First-principles data

LDA predicts that a sheet of Bi₃Sb₃Se₃TeS₅ (remark: doubtful: it includes the strain energy of another functional's geometry) has an energy of mixing from BiSbSeTe2 and BiSbSeS2 as such sheets of -2.511 meV/atom.